DFT results

CaAg4Al8Si in P4mm, (105) slab
functional: DFT (r2SCAN)
surface energy: 1.1 J/m^2

LiVS2 in R-3m
functional: r2SCAN+rVV10
remark: the magnetic order is undecided
maximum local moment m_max: 1.64 μB
saturation magnetisation μ_0M_s: 0.00 T

MgTe in Fm-3m
functional: HSEsol, of the electrons alone, at long wavelengths
birefringence δ: 0.000
real part of the refractive index: 2.777

AuIn3Te5 in P1
functional: r2SCAN+rVV10
theoretical band-gap energy: 0.7 eV

ordered Sn0.75Ge0.25O2 in Cmmm
functional: DFT (r2SCAN)
theoretical band-gap energy: 1.7 eV

SrBe4ZrO7 in P63mc
functional: hybrid DFT (HSE06)
theoretical smallest direct gap: 6.54 eV

ZrWMo2O8 in Cmc21
functional: Meep, on r2SCAN with the gap of HSE06
flat-lens zone efficiency at λ = 633 nm: 80 %

spinel CdAl2S4
functional: DFT (r2SCAN)
magnetic moment per atom: 0.0 μ_B/atom

KYHf3CN4 in R3m
functional: DFT (r2SCAN)
formation energy: -1.5 eV per atom

Sr2CaGa8 in Immm
functional: r2SCAN, from the Fermi surface
average unscreened plasma frequency: 3.85 eV

Na3AuB3H3 in Im-3
functional: DFT (r2SCAN)
bulk modulus: 10 GPa

Sc2Ti3Ni4CuSn4Sb in Imm2
functional: DFT (r2SCAN)
magnetic moment per atom: 0.0 μ_B/atom

YScSi2O4N2 in Pbca
functional: DFT (r2SCAN)
theoretical band-gap energy: 3.4 eV

Ca3Mg6Ge2Si3 in P63/m, carriers: holes, per-atom: 0.1
functional: DFT (r2SCAN)
r2SCAN superconducting transition temperature at a doping of 0.1 holes per atom: 8.7 K
anisotropic Tc at a doping of 0.1 holes per atom (r2SCAN): 9.6 K
λ (r2SCAN, 0.1 holes/atom): 0.91
r2SCAN logarithmically averaged phonon energy ħω_log at a doping of 0.1 holes per atom: 12.9 meV

ZrNbAs in Pnma
functional: DFT (r2SCAN)
cell volume per atom: 18 Å³/atom

GeSbTe3 in R-3, temperature: 300
functional: r2SCAN+rVV10
r2SCAN BTE lattice thermal conductivity along c at 300 K: 0.73 W/mK

MgBeMn2Al4Mo3O16 in P3m1, (10-12) slab
functional: DFT (r2SCAN)
remark: may be polar
surface energy: 1.5 J/m^2

MoB4 in R-3m, (01-12) slab
functional: r2SCAN+rVV10
WF: 4.8 eV

ordered In0.75Ga0.25Pa3N6 in Cm
functional: DFT (r2SCAN)
ρ: 10.18 g/cm3
decomposition energy ΔEd (compound minus competing phases): 56 meV atom⁻¹
cohesive energy per atom: 6.57 eV per atom

Ni3PdSi4 in P21/m
functional: DFT (r2SCAN)
phonon-limited resistivity at 300 K along the most conductive direction (r2SCAN): 12.20 μΩ-cm

ScAlCO in P-3m1
functional: r2SCAN+rVV10
theoretical smallest direct gap: 1.12 eV

Pt2MoO4 in C2/c
functional: DFT (r2SCAN)
bulk resistivity at room temperature: 9 μΩ-cm

DyRe2 in P63/mmc
functional: DFT (PBEsol)
minimum eigenvalue of the electron-phonon resistivity tensor ρe-ph at 300 K: 44.20 μΩ-cm
maximum-to-minimum directional resistivity ratio: 1.23
electron-phonon resistivity at 77 K in the Ziman approximation: 9.38 μΩ-cm
temperature coefficient of the phonon-limited resistivity at 300 K: 0.350 % per K
electron mean free time in the Drude model at 300 K: 6.1 fs
unscreened plasma energy ħω_p calculated with the PBEsol functional: 3.98 eV

ordered Tc3Ge0.5Si0.5 in P4/mmm
functional: DFT (PBEsol)
G-modulus: 128 GPa
Young's modulus E: 335 GPa